DFT results

r2SCAN+rVV10 with HSE06 band edges run on monolayer indium oxybromide stacked on monolayer antimonene (remark: this method failed a lab check: barrier for holes) finished: barrier height for holes going from antimonene to InOBr = 2.98 eV